Calculated properties

Crystal  Symmetry  Method  Result
hexagonal Pt2B  P6_3/mmc  r2SCAN meta-GGA  L* (CIELAB colour) 77; CIE a* 1; colour coordinate b* 3; CIELAB chroma 3
tetragonal Sc4RuIr  P4/mmm  r2SCAN meta-GGA  EFG tensor eigenvalue Vzz for Ru 10.8 ×10²¹ V/m²; Ru-site field-gradient asymmetry parameter 0.00; magnitude of the Ru quadrupole coupling constant 120 MHz; frequency of the uppermost Ru NQR line 35.9 MHz
monoclinic BaSr3Np2N6  C2/m  r2SCAN meta-GGA  ΔHf -1.19 eV per atom
tetragonal TaRu2Pt  P4/mmm  r2SCAN meta-GGA  Fermi-level DOS projected onto Ta 5d orbitals (per eV per Ta atom) 0.28; Fermi-level DOS projected onto Ru 4d orbitals (per eV per Ru atom) 0.95; Fermi-level DOS projected onto Pt 5d orbitals (per eV per Pt atom) 0.26
monoclinic Ca2Au7Zn2  C2/m  r2SCAN meta-GGA  interband ε2 at 0.5 eV 101; interband ε2 at 0.75 eV 53; interband ε2 at 1 eV 37; interband ε2 at 1.25 eV 27; interband ε2 at 1.5 eV 18; interband ε2 at 2 eV 10
monoclinic K2Cu4Am4S9  C2/m  r2SCAN meta-GGA  EFG tensor eigenvalue Vzz for K -1.35 ×10²¹ V/m²; K-site field-gradient asymmetry parameter 0.04; magnitude of the K quadrupole coupling constant 1.97 MHz; frequency of the uppermost K NQR line 0.983 MHz
orthorhombic Ag8SnTe6  Pmn2_1  r2SCAN+rVV10  hole effective mass along [010] 0.35 mₑ; effective mass of holes in the c direction 1.1 mₑ; m*h,a 2.1 mₑ
tetragonal Fr4O5Te  I4  r2SCAN+rVV10 shifted to the HSE06 gap  direct optical absorption onset E_onset at 1 μm⁻¹ 3.85 eV; calculated absorption onset relative to the band gap 0.75 eV; direct optical absorption onset E_onset at 10 μm⁻¹ 4.55 eV; α_direct at λ = 589 nm 0.00 per μm; ideal solar cell efficiency for a 0.5 μm thick absorber with direct absorption only 0.3 %
Ti3PdO  Cmcm  r2SCAN meta-GGA  free-carrier plasma energy without interband screening 2.89 eV; smallest principal Drude plasma energy ħω_p 2.18 eV; lowest plasmon energy 9.47 eV; Q_LSP (−ε′/ε″) at 633 nm 0.20; solar absorptance at zero transmittance 40 %; T_lum (film thickness 10 nm) 22 %
Sr5Rh2Ag  I4/mcm  r2SCAN meta-GGA  average Bader volume per Sr atom 24.6 Å³; average Bader volume per Rh atom 39.0 Å³; average Bader volume per Ag atom 52.6 Å³
monoclinic C12H17N3O2S  Pc  HSE06 hybrid DFT  calculated band gap 4.46 eV
hexagonal Ir2Ta9S6  P-62m  r2SCAN meta-GGA  density of states at the Fermi energy 0.35 per eV per atom